DFT results

[HSE06+SOC] Cu₄In₃AlSe₈ in No. 1, p-type conduction: maximum power factor per unit relaxation time (PF/τ) at 900 K = 48 ×10¹⁰ W/(m K² s)